First-principles data

r²SCAN+rVV10 predicts that isolated In atom on a suspended pristine GaS monolayer (remark: this method missed its lab check) has a binding energy (at its deepest site, against the free atom, positive if bound) of 0.80 eV, an energy relative to the free atom (at the transition state for passing through) of 2.12 eV, an energy relative to bulk In (at its deepest site) of 1.85 eV and an energy relative to bulk In (at the transition state for passing through) of 4.76 eV.
r²SCAN ΔSCF on r²SCAN+rVV10 geometries predicts that an N atom (in C6H18HfN3; bonded to 2 C and Hf; accepting an H bond from O; one of 3 alike) of the adsorbed product of the step O-H* + Hf(NMe2)4 → O-Hf(NMe2)3* + HNMe2 on hydroxylated bixbyite In<sub>2</sub>O<sub>3</sub>(111) surface with 3.4 bridging OH groups per nm² (coverage 0.56 per nm²) (remark: its lab check passed, but had no case like this; the product may have lower forms) has a core-level N 1s binding energy (from the vacuum level of the adsorbate-free surface, calibrated to one measured line) of 401.81 eV.
HSE06 on r²SCAN geometries gives an In atom (bonded to 6 O at 2.10 to 2.28 Å) in amorphous InGaZnO4 of low density (5.53 g/cm³) (defect-free, quenched sample 8) (remark: such values missed their lab check, which had only other elements; a learned potential made the glass) a quadrupole coupling C_Q of ¹¹⁵In of -137 MHz.
r²SCAN predicts that an interstitial Cu in phosphosilicate glass, one P to every eight Si (charge +2, Fermi level at mid-gap, mean over cells' lowest sites) (remark: not checked against measurements; the glass is a bond-switching model) has a solution energy (against bulk Cu) of 4.13 eV and a solution energy (against a free Cu atom) of 0.23 eV.
RPBE//rev-vdW-DF2 gives MoH2Cp2 adsorbed on Mo(110) precovered with 11.4 NH per nm² (1.75 nm² cell) (remark: the same calculation in rev-vdW-DF2 missed its lab check on clean surfaces; it may split as it lands; an adsorbed state may be short-lived; it binds differently on the clean surface) a change in adsorption energy from the clean surface (positive if weaker) of 1.22 eV.
LDA gives anatase TiO2 with 2 B for Ti and 1 O vacancy in 16 formula units (lowest arrangement found, stress-free, space group P-1, the ideal anatase cell's axes a ≤ b) (remark: not checked against measurements) a lattice constant a of 3.732 Å, a lattice constant b of 3.763 Å, a lattice constant c of 9.555 Å, a volume per formula unit of 33.54 Å³ and a largest deviation of a cell angle from 90° of 0.9 degrees.
transition-state theory on rev-vdW-DF2//r²SCAN+rVV10 predicts that the reaction O-H* + WCl5 → O-WCl4* + HCl on a-Al<sub>2</sub>O<sub>3</sub> (7.2 OH/nm²) (1.11 nm² cell, gas at 10 Pa) (remark: this method missed its lab check on sticking probabilities; a lower path may exist; includes a surface proton's move; one patch of a glass that a learned potential made; the adsorbed molecule has a nearly broken bond; the slab has a lower form; with estimated vibrations) has a log10 of the net rate per site in s⁻¹, ignoring competing reactions (150 °C) of 3.9, a log10 of the net rate per site in s⁻¹, ignoring competing reactions (250 °C) of 4.1, a log10 of the net rate per site in s⁻¹, ignoring competing reactions (350 °C) of 4.0 and a log10 of the net rate per site in s⁻¹, ignoring competing reactions (450 °C) of 4.0.
rev-vdW-DF2 predicts that the decomposition of adsorbed AlH(N(CH<sub>3</sub>)<sub>3</sub>) into adsorbed Al(N(CH<sub>3</sub>)<sub>3</sub>) and an adsorbed H atom on W(110) has a Al-H distance in the transition state (breaking bond) of 2.13 Å, a magnitude of the transition state's imaginary frequency (rigid slab) of 538 cm-1, a net Bader charge on the adsorbate in the transition state of 0.70 e and a zero-point correction to the forward barrier of -0.06 eV.